Simulation summary

TmLuCl6 in C2/c, (110) surface; the study of adsorption in HSE06+D4 (starting from r²SCAN's structures); adsorption energy of CO by HSE06+D4: -0.59 eV
(100)-oriented Sc4GeP3 surface in No. 221; the study of adsorption in HSE06+D4 (starting from r²SCAN's structures) (remark: on one of two sides that nearly tie); adsorption energy of CO by HSE06+D4: -0.80 eV; adsorption energy of H less that of CO by HSE06+D4: 0.21 eV
(13-3)-oriented YSc2Ge6SbTe12 surface in No. 12, slab: large; the study of adsorption in HSE06+D4 (starting from r²SCAN+rVV10's structures); adsorption energy of CO by HSE06+D4: -0.69 eV
(100)-oriented CsCuHfSe3 surface in No. 11, slab: large; the study of adsorption in HSE06+D4 (starting from r²SCAN+rVV10's structures); adsorption energy of CO by HSE06+D4: -0.18 eV
(001)-oriented Ba3Y2O6 surface in No. 139; the study of adsorption in HSE06+D4 (starting from r²SCAN's structures); adsorption energy of CO by HSE06+D4: -1.26 eV
(110)-oriented Sn2OF2 surface in No. 12; the study of adsorption in HSE06+D4 (starting from r²SCAN+rVV10's structures); adsorption energy of CO by HSE06+D4: -0.14 eV
KLaCu2Sb2S6 in Pmn21, (110) surface, slab: large; the study of adsorption in HSE06+D4 (starting from r²SCAN+rVV10's structures); adsorption energy of CO by HSE06+D4: -0.86 eV
(101)-oriented maricite-type AgMnVO4 surface, slab: large; the study of adsorption in HSE06+D4 (starting from r²SCAN's structures); adsorption energy of CO by HSE06+D4: -0.79 eV
(001)-oriented Sr3Ga2O6 surface in No. 139, slab: large; the study of adsorption in HSE06+D4 (starting from r²SCAN's structures); adsorption energy of CO by HSE06+D4: -0.26 eV
CuGaO2 in Pna21, (100) surface, slab: large; the study of adsorption in HSE06+D4 (starting from r²SCAN's structures); adsorption energy of CO by HSE06+D4: -1.10 eV
(110)-oriented MgNiP2O7 surface in No. 5; the study of adsorption in HSE06+D4 (starting from r²SCAN's structures); adsorption energy of CO by HSE06+D4: -0.71 eV
(11-20)-oriented wurtzite beryllium telluride surface in No. 186, slab: large; the study of adsorption in HSE06+D4 (starting from r²SCAN's structures); adsorption energy of CO by HSE06+D4: -0.86 eV
RbK2NaIn4O8 in R-3m, (10-116) surface; the study of adsorption in HSE06+D4 (starting from r²SCAN's structures); adsorption energy of CO by HSE06+D4: -0.94 eV
BeGa2SiAs4 in I-4, (100) surface, slab: large; the study of adsorption in HSE06+D4 (starting from r²SCAN's structures); adsorption energy of CO by HSE06+D4: -1.17 eV
(100)-oriented TaVO5 surface in No. 62, slab: large; the study of adsorption in HSE06+D4 (starting from r²SCAN+rVV10's structures); adsorption energy of CO by HSE06+D4: -0.56 eV
(100)-oriented sulvanite-type copper tantalum sulfide surface, slab: large; the study of adsorption in HSE06+D4 (starting from r²SCAN's structures); adsorption energy of CO by HSE06+D4: -1.41 eV
(100)-oriented La4Pd2ThTe8 surface in No. 82, slab: large; the study of adsorption in HSE06+D4 (starting from r²SCAN+rVV10's structures); adsorption energy of CO by HSE06+D4: -0.90 eV
AgAlSiS4 in I-4, (100) surface, slab: large; the study of adsorption in HSE06+D4 (starting from r²SCAN's structures); adsorption energy of CO by HSE06+D4: -0.78 eV
(100)-oriented LiCuZnGeS4 surface in No. 82, slab: large; the study of adsorption in HSE06+D4 (starting from r²SCAN's structures); adsorption energy of CO by HSE06+D4: -0.85 eV
(102)-oriented BiCuBr4 surface in No. 91, slab: large; the study of adsorption in HSE06+D4 (starting from r²SCAN's structures); adsorption energy of CO by HSE06+D4: -0.85 eV
(26-1)-oriented Na8Th3ZrTe12 surface in No. 5, slab: large; the study of adsorption in HSE06+D4 (starting from r²SCAN's structures); adsorption energy of CO by HSE06+D4: -0.77 eV
CoSiN2 in Pna21, (100) surface, slab: large; the study of adsorption in HSE06+D4 (starting from r²SCAN+rVV10's structures); adsorption energy of CO by HSE06+D4: -0.97 eV
(110)-oriented CuZn2AlS4 surface in No. 31, slab: large; the study of adsorption in HSE06+D4 (starting from r²SCAN's structures); adsorption energy of CO by HSE06+D4: -0.56 eV
(111)-oriented spinel ZnSc2Se4 surface, slab: large; the study of adsorption in HSE06+D4 (starting from r²SCAN's structures); adsorption energy of CO by HSE06+D4: -0.80 eV
(110)-oriented AgScHfSe4 surface in No. 91, slab: large; the study of adsorption in HSE06+D4 (starting from r²SCAN's structures); adsorption energy of CO by HSE06+D4: -0.81 eV
MnC2O4·2H2O in C2/c, (100) surface; the study of adsorption in HSE06+D4 (starting from r²SCAN's structures); adsorption energy of CO by HSE06+D4: -0.21 eV
Cs4NiPtAs4 in Amm2, (010) surface; the study of adsorption in HSE06+D4 (starting from r²SCAN's structures); adsorption energy of CO by HSE06+D4: -0.71 eV
MnTa2O6 in P42/mnm, (100) surface, slab: large; the study of adsorption in HSE06+D4 (starting from r²SCAN's structures); adsorption energy of CO by HSE06+D4: -0.58 eV
(001)-oriented Y4Pt9Al24 surface in No. 12; the study of adsorption in HSE06+D4 (starting from r²SCAN's structures); adsorption energy of CO by HSE06+D4: -0.80 eV
(001)-oriented Na3CuSc2In2S8 surface in No. 10, slab: large; the study of adsorption in HSE06+D4 (starting from r²SCAN+rVV10's structures); adsorption energy of CO by HSE06+D4: -0.83 eV
(121)-oriented CoScO3 perovskite surface, slab: large; the study of adsorption in HSE06+D4 (starting from r²SCAN's structures); adsorption energy of CO by HSE06+D4: -1.70 eV
(100)-oriented BaScHfAsSe3 surface in No. 62; the study of adsorption in HSE06+D4 (starting from r²SCAN's structures); adsorption energy of CO by HSE06+D4: -0.74 eV